Simulation summary

| crystal | space group | measured | theory | remark | calculated band gap [eV] |
|---|---|---|---|---|---|
| monoclinic Np2YCs3Se6 | C2/m | - | HSE06 | - | 1.56 |
| tetragonal AuTaTi2C | P4/mmm | - | r2SCAN | - | 0.00 |
| monoclinic CdNaSbS3 | C2/c | - | HSE06 | - | 2.38 |
| rhombohedral BiLiS2 | R-3m | - | HSE06 | - | 2.02 |
| orthorhombic NiCuK2O4 | Fdd2 | - | r2SCAN+U | - | 1.32 |
| tetragonal niobium(III) nitride (NbN) | I41md | NbN (δ, cubic, Fm-3m): band gap 0 eV (a metal, no gap) | HSE06 | - | 0.84 |
| orthorhombic HgP2 | Pna21 | - | GW (G0W0@r2SCAN) | - | 1.83 |
| monoclinic MoTi2Te6 | C2/m | - | r2SCAN+rVV10 | - | 0.00 |
| hexagonal Ru12Ca2P7 | P-6 | - | r2SCAN | - | 0.00 |
| monoclinic AlCo2Sc8 | C2/m | - | r2SCAN | - | 0.00 |
| tetragonal ReMnMg2N4 | I-42m | - | HSE06 | - | 0.62 |
| orthorhombic In5Au3Sr2 | Cmc21 | - | r2SCAN | - | 0.00 |
| monoclinic Sc5YS6 | C2/m | - | HSE06 | - | 0.00 |
| hexagonal NbK6P4 | P63mc | - | HSE06 | - | 0.00 |
| Sc6NbO12 | R-3 | - | HSE06 | - | 0.00 |
| monoclinic C4H10Cl2N6O4Zn | P21/c | - | HSE06 | - | 6.12 |
| orthorhombic AlPtRh2 | Cmmm | - | r2SCAN | - | 0.00 |
| orthorhombic Pt2PdCdO6 | Cmmm | - | HSE06 | - | 2.02 |
| triclinic Fr2Np3O14Te2 | P-1 | - | HSE06 | - | 3.41 |
| cubic GaTlFr2Cl6 | Fm-3m | - | HSE06 | - | 3.29 |
| monoclinic Ta2S3 | P21/m | - | r2SCAN | - | 0.00 |
| PmMnOSe2 | P4/nmm | - | HSE06 | 4f levels left out | 0.00 |
| Ba2LaUO6 | I4/m | - | HSE06 | - | 3.93 |
| Cs2PdRh2S4 | Fmmm | - | HSE06 | - | 1.26 |